First-principles data

We ran r²SCAN+rVV10 on Im-3m K(100) on Fm-3m NaF(100) and found that its minimum atom–atom distance between film and substrate is 3.27 Å and its interface dipole Δ is 1.00 eV.